Computed values

Q: What does r2SCAN on HSE06 geometries give for interstitial Pt in α-Al2O3 (space group R-3c) (charge +1, spin 1/2, about C1 symmetry, nucleus: Al with 4 O at 1.75 to 1.95 Å and 1 Pt at 2.19 Å, 2.19 Å from the atom with the most spin) (remark: the isotropic part lacks core polarization)?
A: The isotropic ²⁷Al HFCC is -34.7 MHz and the axial part b of the aluminum-27 hyperfine interaction (A∥ = A<sub>iso</sub> + 2b) is -0.78 MHz.

Task: estimate the PBEsol on HSE06 geometries result for Ag on Al's site in wurtzite AlN (space group P63mc) (charge -1, spin 1/2, about C3v symmetry, nucleus: Al with 4 N at 1.84 to 1.91 Å, 4.97 Å from the atom with the most spin, mean of 3 alike) (remark: the isotropic part lacks core polarization).
Answer: isotropic ²⁷Al HFCC 3.46 MHz and axial part b of the aluminum-27 hyperfine interaction (A∥ = A<sub>iso</sub> + 2b) 1.00 MHz

Q: What does HSE06 give for the aluminum-aluminum pair (AlC–AlC) in C (space group Fd-3m) (charge +1, spin 1/2, about Cs symmetry, nucleus: Al with 9 C at 1.78 to 2.13 Å and 1 Al at 2.19 Å, part of the defect, 3.56 Å from the atom with the most spin) (remark: the isotropic part lacks core polarization)?
A: The isotropic ²⁷Al HFCC is -6.67 MHz and the axial part b of the aluminum-27 hyperfine interaction (A∥ = A<sub>iso</sub> + 2b) is 1.55 MHz.